Computed values

Q: What does SevenNet-0 (machine-learned potential) give for V5IrGa2 (I4/mmm) (remark: doubtful: it relaxed to a cell whose proportions differ from the given one's by over 8%)?
A: The Hill-averaged shear modulus GH is 36.74 GPa, the Young's modulus E in the Hill approximation is 103.6 GPa, the elastic stiffness coefficient c11 is 248.9 GPa, the elastic stiffness coefficient c12 is 150.7 GPa, the elastic stiffness coefficient c13 is 177.6 GPa and the elastic stiffness coefficient c33 is 228.3 GPa.